{"formula": "bare ZrO2(-111) slab of the monoclinic polymorph", "case": "reaction SiMe3(NMe2) → SiMe3* + NMe2* (dissociative adsorption), 1.33 nm² cell", "xc": "r²SCAN+rVV10", "zero-point energy correction to the activation energy from the adsorbed state [eV]": -0.03, "ΔZPE of the transition state relative to the separated reactants [eV]": -0.04, "ZPE contribution to the adsorption energy of the precursor state before reaction [eV]": 0.00, "difference in zero-point energy between the product and the separated reactants (product minus reactants) [eV]": -0.01}
{"formula": "non-crystalline HfO2 carrying 6.7 OH per nm² of surface", "case": "surface Hf atom (bonded to 6 O, and to S of the adsorbate; 3.3 Å below the adsorbate-free surface's top heavy atom) beside intact adsorbed BuSH, coverage 0.84 per nm²", "xc": "r²SCAN ΔSCF on r²SCAN+rVV10 geometries", "remark": "its lab check passed, but had no case like this; one small patch, and a learned potential made the glass; less sure for a transition metal in a compound", "binding energy offset of the hafnium 4f7/2 photoemission peak from the substrate's own peak [eV]": 0.20, "Hf 4f7/2 initial-state shift vs. the substrate line [eV]": 0.17, "Hf 4f7/2 core-level shift from the substrate line (final-state part only) [eV]": 0.03}
{"formula": "L12 Al3Sc", "xc": "r²SCAN with spin–orbit coupling", "remark": "not checked against measurements", "ρ₀λ figure of merit in the constant-mean-free-path approximation [×10⁻¹⁶ Ω m²]": 13.2}
{"formula": "gas-phase reaction Y(OiPr)3 → Y(OH)(OiPr)2 + propene", "xc": "CCSD(T)//PBE0-D3(BJ)", "remark": "not checked against measurements", "single-step barrier height in enthalpy at 298 K [kJ mol⁻¹]": 281.1}
{"formula": "amorphous In-Ga-Zn oxide (In:Ga:Zn = 3:1:2)", "case": "96 O atoms, defect-free, quenched sample 4", "xc": "DFT-r2SCAN", "remark": "such values missed their lab check; a learned potential made the glass", "avg. ¹⁷O QCC magnitude (C_Q, all sites) [MHz]": 3.32, "⟨abs(C_Q)⟩ of ¹⁷O over the 34 sites with 3 metal–O bonds each [MHz]": 4.63, "⟨abs(C_Q)⟩ of ¹⁷O over the 61 sites with 4 metal–O bonds each [MHz]": 2.62}
{"formula": "NiAs-type PtBi", "sg": "P63/mmc", "case": "r2SCAN structure", "xc": "r²SCAN with spin–orbit coupling + Boltzmann transport with a constant relaxation time", "remark": "the same calculation in r2SCAN missed its lab check on Hall coefficients for a constant mean free path", "weak-field ordinary Hall coefficient at 295 K with the magnetic field along the a axis [×10⁻¹⁰ m³/C]": -0.752, "low-field ordinary Hall coeff. (295 K, B ∥ c, n-type negative) [×10⁻¹⁰ m³/C]": -1.50, "orientation-averaged normal Hall coefficient at 295 K (low field, negative for n-type conduction) [×10⁻¹⁰ m³/C]": -1.00}
{"formula": "amorphous MoO3 surface bearing 4.1 OH groups per square nanometer, a model of the native oxide on Mo metal", "case": "reaction O-[C6H11]* + MoO2Cl2 → O-MoOCl2(O[C6H11])* at a full inhibitor layer of 3-hexyne (bound by hexyne + H* → C6H11*; 2.7 per nm²), 1.46 nm² cell, gas at 10 Pa", "xc": "transition-state theory on r²SCAN+rVV10", "remark": "not checked against measurements; one patch of a glass that a learned potential made; with estimated vibrations", "log10 of the pre-exponential factor for the reaction from the adsorbed state in s⁻¹ at 400 °C": 13.2, "log10[k(400 °C)/s⁻¹] for the adsorbed precursor state reacting": 4.6}
{"formula": "elementary step COH(ads) → OH(ads) + C(ads) on tetragonal MoSi2(112) with Si termination", "xc": "harmonic transition-state theory on r²SCAN+rVV10//rev-vdW-DF2", "remark": "the same calculation in rev-vdW-DF2 missed its lab check on barriers", "log10 of the rate constant of the forward reaction in s⁻¹ at 200 °C": 0.2, "log10 of the rate constant of the forward reaction in s⁻¹ at 300 °C": 2.4, "log10 of the rate constant of the forward reaction in s⁻¹ at 400 °C": 3.9}
{"formula": "diamond cubic Si", "case": "O–O complex (O_i–O_i), charge 0, Cs symmetry, atom: the other of the defect's two O, with 2 Si as neighbours", "xc": "DFT-r2SCAN", "Si–O–Si bond angle [°]": 133}
{"formula": "W", "sg": "Im-3m", "case": "in tension along [111], other stresses relaxed", "xc": "DFT-r2SCAN", "energy relative to the unstrained structure at 30% tensile strain [meV atom⁻¹]": 816.0}
{"formula": "Ta2N", "sg": "P-31m", "case": "Cl interstitial migration, at rest Cl takes a site of N and pushes that atom out, in the fastest direction, within the (001) plane, under 1 bar of Cl2, as if the solution stayed dilute and no compound formed", "xc": "r²SCAN + harmonic transition-state theory", "remark": "not checked against measurements; the lowest interstitial has a host atom off its site, which may take a high barrier to reach; the small cell strains the saddle, raising its energy; reaching this path from the most stable site may cost more", "common logarithm of the permeability coefficient in atoms per metre per second at 100 °C": -63.3, "common logarithm of the permeability coefficient in atoms per metre per second at 400 °C": -27.6, "common logarithm of the permeability coefficient in atoms per metre per second at 800 °C": -11.0}
{"formula": "antipolar orthorhombic (Pbca) ZrO2 with Ge on 6.25% of the cation sites", "case": "stress-free, one quasi-random Zr30Ge2O64 cell", "xc": "HSE06 on r²SCAN+rVV10 geometries", "remark": "not checked against measurements", "HOMO energy relative to the polar Pca2_1 phase, anion-aligned [eV]": 0.12, "conduction band minimum relative to that of the polar Pca21 phase (aligned at the anions) [eV]": -0.35}
{"formula": "bare Mo(110) surface", "case": "reaction MoO2(acac)2 → C10H13MoO6* + H* (by C-H scission; MoO2(acac)2 = bis(acetylacetonato)dioxomolybdenum) at a full inhibitor layer of bis(dimethylamino)dimethylsilane (bound by SiMe2(NMe2)2 → SiC6H17N2* + ½ H2; 2.0 per nm²), less one molecule per cell,, 1.54 nm² cell", "xc": "r²SCAN+rVV10", "remark": "not checked against measurements", "transition-state energy relative to the separated reactants [eV]": -5.06, "ΔE‡ (from the adsorbed state) [eV]": 0.68, "TS energy on the inhibited surface relative to that on the uninhibited surface, each at its best site [eV]": 1.47, "final-state energy with products adsorbed, relative to reactants at infinite separation [eV]": -5.87}
{"formula": "In-Zn-O in the amorphous phase (In:Zn at. ratio 5:1)", "case": "In atom (bonded to 5 O; to 6 O without the defect; 2.45 Å from the defect) at an O vacancy (charge +2; the missing O was bonded to 4 In and 1 Zn; nearest metals Zn at 2.2 Å, In at 2.5 Å, In at 2.6 Å, In at 2.7 Å and In at 2.8 Å)", "xc": "HSE06 on r²SCAN geometries", "remark": "such values missed their lab check, which had only other elements; a learned potential made the glass", "¹¹⁵In NQCC (C_Q) [MHz]": 82}
{"formula": "a-InGaZnO4 at a low density of 5.24 g/cm³", "case": "Zn atom (bonded to 4 O at 1.94 to 2.05 Å), defect-free, quenched sample 3", "xc": "r²SCAN with semicore states", "remark": "such values missed their lab check; a learned potential made the glass", "⁶⁷Zn quadrupole coupling C_Q (eQV_zz/h) [MHz]": 31.1}
{"formula": "gas-phase reaction WI3 → WI2 + I", "xc": "ωB97M(2)//PBE0-D3(BJ)", "remark": "not checked against measurements", "molar enthalpy of reaction at 298 K [kJ mol⁻¹]": 299.6}
{"formula": "BaAg2Ge2", "sg": "I4/mmm", "case": "r2SCAN structure", "xc": "LAK", "ρλ along the a axis at constant λ [×10⁻¹⁶ Ω m²]": 18.2, "(ρ₀λ)_c, constant mean free path [×10⁻¹⁶ Ω m²]": 12.0, "resistivity × mean free path (constant MFP, based on direction-averaged conductivity) [×10⁻¹⁶ Ω m²]": 15.5}
{"formula": "aqueous cleavage of the Si-N bond of SiH-NH at a corner of the cage Si4(NH)6, whose other corners bear H (a cluster model of silicon nitride) by acid hydrolysis with H3O⁺", "case": "3 further explicit waters, etchant at 1 mol/L, associative path", "xc": "ωB97M-V/C-PCM//B3LYP-D4", "remark": "this method missed its lab check; the change with temperature is unreliable; rough, as its top isn't a saddle; ωB97M-V's Si-N barriers are far below those from measured etch rates", "log10 of the reaction rate per bond in 1/s from the Eyring equation at 80 °C with 1 M etchant": 11.1, "log10 of the reaction rate per bond in 1/s from the Eyring equation at 160 °C with 1 M etchant": 10.1}
{"formula": "gaseous Zr(OiPr)⁻", "case": "triplet, anion of: isopropoxozirconium", "xc": "ωB97X-D3(BJ)", "Zr–O distance [Å]": 1.962}
{"formula": "bare rutile SnO2(110)", "case": "reaction Sn(tfac)2* + Htfac(g) → Sn(tfac)3* + H* (on O) (tfac = trifluoroacetylacetonate) at a top Sn atom (originally bonded to 5 O), 1.29 nm² cell", "xc": "RPBE//r²SCAN+rVV10", "remark": "not checked against measurements; a state may be metastable; crowded by its periodic images; sensitive to the slab's thickness", "energy of reaction for ligand uptake [eV]": 0.84}
{"formula": "gas-phase reaction CH2CHI → C2H2 + HI", "xc": "ωB97M(2)//PBE0-D3(BJ)", "remark": "not checked against measurements", "molar enthalpy of reaction at 298 K [kJ mol⁻¹]": 127.0}
{"formula": "PH3(a) → PH2(a) + H(a) on CoAl(110)-Al/Co", "xc": "r²SCAN+rVV10//rev-vdW-DF2", "remark": "the same calculation in rev-vdW-DF2 missed its lab check; the saddle is mainly another motion than the bond's breaking; the slab's lower magnetic state isn't used", "activation energy (E_a) relative to the adsorbed reactant state [eV]": 0.05, "transition-state energy relative to the gas-phase reactant [eV]": -1.88}
{"formula": "alpha-quartz SiO2", "case": "P–N complex (P_Si–N_O), charge 0, C1 symmetry", "xc": "RPBE at r²SCAN's lattice", "d(P–N) at the defect [Å]": 1.532}
{"formula": "gaseous SnMe3(CH2SiMe3)", "xc": "PBE0-D3(BJ)", "total dipole moment [D]": 0.19, "E(HOMO) [eV]": -7.29, "calculated E_gap (HOMO-LUMO) [eV]": 6.90, "zero-point vibrational correction [kJ mol⁻¹]": 644.4, "standard molar entropy at 298 K [J/(mol K)]": 563, "harmonic IR peak position of the most intense band [cm-1]": 778}